Simulation summary

- reaction Ru(C2H5)Cp(CO)2* → Ru(cyclo[CCHCHCHCH])(C2H5)(CO)2* + H* on Ru(0001) precovered with 3.8 NH per nm², supercell area of 1.59 nm²: rev-vdW-DF2 (remark: the barrier may be too high, as the path starts above the reactants' lowest state) d_TS(C-H), breaking bond 1.42 Å, ν_imag of the transition state (magnitude, slab frozen) 776 cm⁻¹, q_Bader(ads) at the TS -1.14 e, ZPVE correction to the forward barrier height -0.17 eV